AlMe3 adsorbed on 4H-SiC(0001), with one OH on each top Si atom, adsorbed without dissociation, 1.02/nm² by rev-vdW-DF2//r2SCAN+rVV10 (remark: not checked against measurements; an idealized termination) → adsorption energy relative to ½ Al2Me6 -0.20 eV
Co + In system (two neutral atoms in free space), lowest electronic state identified by scalar-relativistic r2SCAN → E(HOMO) at a distance of 0.7 Å -4.81 eV, E(HOMO) at a distance of 0.8 Å -4.77 eV, E(HOMO) at a distance of 0.9 Å -5.05 eV, E(HOMO) at a distance of 1 Å -5.16 eV, E(HOMO) at a distance of 1.1 Å -4.99 eV, E(HOMO) at a distance of 1.2 Å -4.16 eV
gas-phase reaction Hf(CH3O)(MeCp)2(CH3) + Si(OH)(NH2)3 → Hf(OSi(NH2)3)(CH3O)(MeCp)(CH3) + MeCpH, second reactant: a molecular model of a silanol on nitride; surface modeled: silicon nitride; MeCpH: 1-methylcyclopentadiene by ωB97M-V//ωB97X-D3(BJ) → κ$_{Eck}$ at 100 °C for the highest-lying TS 2.7, κ$_{Eck}$ at 200 °C for the highest-lying TS 1.8, κ$_{Eck}$ at 300 °C for the highest-lying TS 1.5, κ$_{Eck}$ at 400 °C for the highest-lying TS 1.3
5-layer stack of BN in Ab Ca Bc Cb Ba stacking, registry given bottom first, anions in caps by r2SCAN+rVV10 (remark: not checked against measurements) → VBM relative to the vacuum level above (at 0.93 of the way from Γ to K) -5.993 eV, contribution of layer 1 from the bottom to the valence band maximum 0.00 %, contribution of layer 2 from the bottom to the valence band maximum 4 %, contribution of layer 3 from the bottom to the valence band maximum 44 %, contribution of layer 4 from the bottom to the valence band maximum 46 %, contribution of layer 5 from the bottom to the valence band maximum 6 %
Nb1 Zn16 [Cmcm] by rev-vdW-DF2 → top of the phonon spectrum, neglecting LO/TO splitting 236 cm⁻¹, zero-point vibrational energy (ZPVE) 0.024 eV atom⁻¹, lattice vibrational entropy at T = 298 K per mol of formula units 688.1 J/(mol K)
the second transition state in the aqueous cleavage of the Si-N bond of Si(NH2)2(OH)-N(SiH3)2 (a cluster model of silicon nitride) by acid hydrolysis with H3O⁺, 3 further explicit waters, etchant at 1 mol/L, associative path; at this point: 3 H transfers by ωB97M-V/SMD//B3LYP-D4 → Wiberg bond order (WBO) of the silicon–nitrogen bond to the leaving group 0.69, IAO net charge q(Si) of the central atom 1.75 e, intrinsic atomic orbital (IAO) charge of the departing nitrogen -1.33 e
amorphous InGaZnO4 (cooled at 270 K/ps), O atom (bonded to 1 In, 1 Ga and 2 Zn; 2.51 Å from the defect) at an O vacancy holding two H (charge +2; as one H on metal and a hydroxyl; the missing O was bonded to 2 In and 2 Ga; nearest metals Ga at 1.8 Å, In at 2.0 Å, Ga at 2.4 Å, In at 2.6 Å and In at 3.7 Å) by LAK on r2SCAN geometries (remark: such values missed their lab check; a learned potential made the glass) → nuclear quadrupole coupling constant C_Q of ¹⁷O 4.26 MHz
Ba1 Ge1 Zn1 [P6$_{3}$/mmc], cell and coordinates from the r²SCAN meta-GGA by GGA-PBEsol → average carrier speed at the Fermi level 4.63 ×10⁵ m/s
aqueous conversion of [ZrF(OH)(H2O)6]²⁺ (dodecahedral, singlet) to [ZrF(OH)(H2O)5]²⁺ (pentagonal bipyramidal, singlet), water in the balanced reaction taken as liquid by LC-ωPBE-D3(BJ)/SMD//B3LYP-D4 with no outer waters (remark: not checked against measurements) → change in standard Gibbs free energy at 25 °C -15.2 kJ mol⁻¹
RhSi [Pnma], Rh on Si's site by PBEsol + defect scattering theory (remark: not checked against measurements; only the initial slope, as a whole at.% may add far less) → direction-averaged residual resistivity per atomic percent in the dilute limit 274 μΩ cm per at.%
(Ga, Li) co-doped anatase TiO$_{2}$ (1 Ga_Ti + 1 Li_i in 16 f.u.), stress-free C2 structure, lowest-energy arrangement identified, parent anatase axes, a ≤ b by LDA (remark: the same calculation in r2SCAN+rVV10 missed its lab check) → soft TO mode frequency for E ∥ a 244 cm⁻¹, soft phonon frequency for polarization along b 244 cm⁻¹, polar soft-mode frequency ω$_{SM}$ along c 333 cm⁻¹, fractional soft-mode contribution to ε$_{ion}$ along a 0.28, soft-mode fraction of the ionic dielectric constant along b 0.28, soft-mode fraction of the ionic dielectric constant along c 0.19
ZrGa2-type Al$_{2}$Ti, r2SCAN-relaxed structure, a < c < b by r²SCAN → product of bulk resistivity and electron mean free path for current along a, with constant mean free path 14.6 ×10⁻¹⁶ Ω m², product of bulk resistivity and electron mean free path for current along b, with constant mean free path 19.7 ×10⁻¹⁶ Ω m², ρλ along the c axis at constant λ 24.6 ×10⁻¹⁶ Ω m², resistivity-mean free path product ρλ in the constant-λ approximation (from the orientationally averaged conductivity) 18.8 ×10⁻¹⁶ Ω m²
glassy Si$_{3}$N$_{4}$, reaction Si-N + HF → Si-F + H-N of one molecule with one Si-N bond, one bond chosen as representative, 1.74 Å long, coordination 4 N at the attacked Si and 3 Si at the leaving N, angles to the bond at that N 109° and 130° by rev-vdW-DF2 on r2SCAN+rVV10 geometries (remark: the same calculation in r2SCAN+rVV10 missed its lab check on reaction energies; a learned potential made the glass; the molecule splits at another bond first; the attacked bond doesn't fully break) → overall reaction energy from the free gas molecule and guest-free glass to the product (negative if downhill) 0.31 eV
bare TiN(100) surface, Cl atom (bonded to Si, and to Ti of the surface; one of 3 alike) of intact adsorbed SiHCl3, surface coverage 0.86 nm⁻² by r2SCAN on r2SCAN+rVV10 geometries (remark: at best metastable, as a reacted form is lower) → Bader atomic charge q(Cl) in the electronic ground state -0.75 e, Bader charge of Cl with the core hole (hole charge included) -0.10 e, Bader electrons gained by the adsorbate upon core-hole creation (overestimates the charge transfer) 0.70, initial-state Cl 2p3/2 CLS range over like atoms (max − min) 0.31 eV
diffusion of Ti along the (10$\bar{1}$1)[1$\bar{2}$10] symmetric tilt GB in hcp Ru by RPBE (remark: the same calculation in r2SCAN missed its lab check) → Q along [1$\bar{2}$10] (formation + migration) 3.50 eV, Q along [10$\bar{1}$$\bar{2}$] (formation + migration) 4.15 eV, activation energy in the easiest direction minus the bulk value -1.23 eV, activation energy in the easiest direction minus the bulk value, plus the segregation energy -1.48 eV
gas-phase dissociative electron attachment e⁻ + Nb(NEt2) → Nb⁻ + NEt2 by PBE0-D3(BJ)//ωB97X-D3(BJ) (remark: not checked against measurements; an atom's spin-orbit lowering may be too small) → thermochemical onset at 0 K 2.84 eV
amorphous Ta$_{2}$O$_{5}$ with 4.7×10¹⁴ OH/cm², reaction [C4H9S]* + HfCl4 → Cl* + [C4H9S]HfCl3 at a full inhibitor layer of butanethiol (bound by BuSH + OH* → C4H9S* + H2O; 3.1 per nm²), A = 1.27 nm² per cell by HSE06-D3(BJ)//r2SCAN+rVV10 (remark: not checked against measurements; one patch of a glass that a learned potential made; the slab has a lower form) → ΔE$_{rxn}$ (separated reactants → separated products) 0.88 eV
amorphous SiO$_{2}$ (OH/Si = 1/6, modeled as Si$_{36}$O$_{75}$H$_{6}$), one triplet O2 molecule, min.-energy site, 1 cell, d(center–nearest atom) = 3 Å in pristine glass, min. contact d(O···O) = 2.97 Å by PBE0-D3(BJ) on r2SCAN+rVV10 geometries (remark: not checked against measurements; the glass is a bond-switching model; the search can miss sites where the gas takes an electron or reacts) → gas insertion energy E$_{ins}$ (w.r.t. the free gas, negative for binding) -0.19 eV
COH on Si-terminated NbSi$_{2}$(10$\bar{1}$2) by rev-vdW-DF2 → d(C_ads–Si_surf), shortest 1.85 angstrom, d(C_ads–Nb_surf), shortest 2.37 angstrom, d(C–O) in the adsorbate 1.39 angstrom, d(O–H) in the adsorbate 0.98 angstrom
an isolated pair of neutral Si and Y atoms, lowest electronic state found, positive if the Y end is positive by scalar-relativistic r2SCAN → dipole moment μ at an interatomic distance of 0.2 Å 0.24 D, dipole moment μ at an interatomic distance of 0.25 Å 0.27 D, dipole moment μ at an interatomic distance of 0.3 Å 0.29 D, dipole moment μ at an interatomic distance of 0.35 Å 0.82 D, dipole moment μ at an interatomic distance of 0.4 Å 1.49 D, dipole moment μ at an interatomic distance of 0.45 Å 1.87 D
oxidation of a model Si(100) site by HO$_{2}$⁻ in water (Si-Si bond of SiF$_{2}$-Si, edge of a Si10 cage with H caps), 3 additional explicit water molecules, 1 M etchant, stepwise oxidation by r2SCAN-D4/SMD//B3LYP-D4 (remark: this method missed its lab check; no saddle was found, so a constrained structure stands in for it) → Gibbs free energy change at 25 °C from the separated reactants to transition state 1 (Si-O bond-forming step) 26.1 kJ mol⁻¹
a-Al$_{2}$O$_{3}$/a-InGa$_{3}$Zn$_{2}$O$_{8}$ interface with a nearby oxygen vacancy, 3.0 Å deep in the a-Al$_{2}$O$_{3}$ layer measured from interface 1, bonded to 3 Al by HISS (remark: one site in one model; a metastable level in HSE06; the same calculation in HSE06 missed its lab check) → Fermi level above the amorphous InGa$_{3}$Zn$_{2}$O$_{8}$ VBM at which charge states +1 and 0 have equal formation energy 3.35 eV
a-Al$_{2}$O$_{3}$ surface at a coverage of 7.2 OH/nm², band of the bend of OH bonded to two Al (the 4th highest in wavenumber of 6 such; one mode per cell), in-plane cell area of 1.1 nm² by GGA-PBEsol (remark: not checked against measurements; one small patch, and a learned potential made the glass; rough, from few k-points) → IR band intensity per simulation cell (sum over both field directions parallel to the surface) 110 km/mol
Si3 Ti5 [P6$_{3}$/mcm], Co$_{\mathrm{Ti}}$ center, energetically preferred site among the inequivalent ones by optB86b-vdW on r2SCAN geometries → μ(Co) 0.0 Bohr magnetons